DLPNO-CCSD(T)/CBS//B3LYP-D4 plus ωB97M-V/SMD solvation run on hydrolytic cleavage of the Si–H bond in Si(SiH3)(OH)2-H (a cluster representing silicon) in liquid water, 3 further explicit waters, in pure water, associative path (remark: this method missed its lab check; the change with temperature is unreliable) finished: log₁₀(k_TST/s⁻¹) per bond (pure H₂O, 80 °C) = -4.3, log₁₀(k_TST/s⁻¹) per bond (pure H₂O, 160 °C) = -2.7